{"formula": "AlHSiSr", "sg": "P3m1", "xc": "r2SCAN", "absolute value of the nuclear quadrupole coupling constant of aluminum [MHz]": 6.51, "maximum aluminum nuclear quadrupole resonance (NQR) frequency [MHz]": 1.95, "electric field gradient (EFG) Vzz at silicon nuclei [×10²¹ V/m²]": -1.23, "asymmetry parameter of the electric field gradient at Si": 0.00, "electric field gradient (EFG) Vzz at hydrogen nuclei [×10²¹ V/m²]": 0.44, "asymmetry parameter of the electric field gradient at H": 0.00}
{"formula": "CaCuScTe3", "sg": "C2/m", "xc": "r²SCAN+rVV10", "absolute value of the nuclear quadrupole coupling constant of copper [MHz]": 6.31, "maximum copper nuclear quadrupole resonance (NQR) frequency [MHz]": 3.29, "electric field gradient (EFG) Vzz at scandium nuclei [×10²¹ V/m²]": 1.28, "asymmetry parameter of the electric field gradient at Sc": 0.01, "absolute value of the nuclear quadrupole coupling constant of scandium [MHz]": 6.79, "maximum scandium nuclear quadrupole resonance (NQR) frequency [MHz]": 1.45}
{"formula": "Ga4Ge2Mg3", "sg": "P-62m", "xc": "r2SCAN", "absolute value of the nuclear quadrupole coupling constant of germanium [MHz]": 31.3, "maximum germanium nuclear quadrupole resonance (NQR) frequency [MHz]": 5.21}
{"formula": "Ba2Br6Mn", "sg": "P21/c", "xc": "r²SCAN+U+rVV10", "absolute value of the nuclear quadrupole coupling constant of manganese [MHz]": 17.1, "maximum manganese nuclear quadrupole resonance (NQR) frequency [MHz]": 4.61}
{"formula": "BaMg2IrAl", "sg": "P4/mmm", "xc": "r2SCAN", "absolute value of the nuclear quadrupole coupling constant of magnesium [MHz]": 23.6, "maximum magnesium nuclear quadrupole resonance (NQR) frequency [MHz]": 7.02, "electric field gradient (EFG) Vzz at aluminum nuclei [×10²¹ V/m²]": -7.19, "asymmetry parameter of the electric field gradient at Al": 0.00, "absolute value of the nuclear quadrupole coupling constant of aluminum [MHz]": 25.5, "maximum aluminum nuclear quadrupole resonance (NQR) frequency [MHz]": 7.64}
{"formula": "Cu2ZnSiTeS3", "sg": "Cm", "xc": "r2SCAN", "absolute value of the nuclear quadrupole coupling constant of zinc [MHz]": 8.16, "maximum zinc nuclear quadrupole resonance (NQR) frequency [MHz]": 2.38, "electric field gradient (EFG) Vzz at silicon nuclei [×10²¹ V/m²]": -0.22, "asymmetry parameter of the electric field gradient at Si": 0.61, "electric field gradient (EFG) Vzz at tellurium nuclei [×10²¹ V/m²]": 40.6, "asymmetry parameter of the electric field gradient at Te": 0.59}
{"formula": "As2Sc2Zr", "sg": "P4/mbm", "xc": "r2SCAN", "absolute value of the nuclear quadrupole coupling constant of zirconium [MHz]": 16.3, "maximum zirconium nuclear quadrupole resonance (NQR) frequency [MHz]": 4.89, "electric field gradient (EFG) Vzz at arsenic nuclei [×10²¹ V/m²]": 4.60, "asymmetry parameter of the electric field gradient at As": 0.64, "absolute value of the nuclear quadrupole coupling constant of arsenic [MHz]": 34.6, "maximum arsenic nuclear quadrupole resonance (NQR) frequency [MHz]": 18.4}
{"formula": "ZrTiNi", "sg": "Pnma", "xc": "r2SCAN", "absolute value of the nuclear quadrupole coupling constant of titanium [MHz]": 6.40, "maximum titanium nuclear quadrupole resonance (NQR) frequency [MHz]": 1.26, "electric field gradient (EFG) Vzz at nickel nuclei [×10²¹ V/m²]": 1.62, "asymmetry parameter of the electric field gradient at Ni": 0.96, "absolute value of the nuclear quadrupole coupling constant of nickel [MHz]": 6.35, "maximum nickel nuclear quadrupole resonance (NQR) frequency [MHz]": 3.63}
{"formula": "IrNi2Sr2", "sg": "Immm", "xc": "r2SCAN", "absolute value of the nuclear quadrupole coupling constant of nickel [MHz]": 14.2, "maximum nickel nuclear quadrupole resonance (NQR) frequency [MHz]": 7.21}
{"formula": "Rb2LiSbS4", "sg": "Fddd", "xc": "r²SCAN+rVV10", "absolute value of the nuclear quadrupole coupling constant of lithium [MHz]": 0.068, "maximum lithium nuclear quadrupole resonance (NQR) frequency [MHz]": 0.037, "electric field gradient (EFG) Vzz at antimony nuclei [×10²¹ V/m²]": 2.05, "asymmetry parameter of the electric field gradient at Sb": 0.95, "absolute value of the nuclear quadrupole coupling constant of antimony [MHz]": 27.0, "maximum antimony nuclear quadrupole resonance (NQR) frequency [MHz]": 7.19}
{"formula": "Cr2Ge2La2N", "sg": "C2/m", "xc": "r2SCAN", "absolute value of the nuclear quadrupole coupling constant of chromium [MHz]": 12.4, "maximum chromium nuclear quadrupole resonance (NQR) frequency [MHz]": 6.45, "electric field gradient (EFG) Vzz at germanium nuclei [×10²¹ V/m²]": 11.3, "asymmetry parameter of the electric field gradient at Ge": 0.19, "absolute value of the nuclear quadrupole coupling constant of germanium [MHz]": 53.5, "maximum germanium nuclear quadrupole resonance (NQR) frequency [MHz]": 8.90}
{"formula": "Mg2BN2Br", "sg": "C2/c", "xc": "r2SCAN", "absolute value of the nuclear quadrupole coupling constant of boron [MHz]": 3.93, "maximum boron nuclear quadrupole resonance (NQR) frequency [MHz]": 1.97, "electric field gradient (EFG) Vzz at nitrogen nuclei [×10²¹ V/m²]": -0.50, "asymmetry parameter of the electric field gradient at N": 0.40, "absolute value of the nuclear quadrupole coupling constant of nitrogen [MHz]": 0.249, "maximum nitrogen nuclear quadrupole resonance (NQR) frequency [MHz]": 0.211}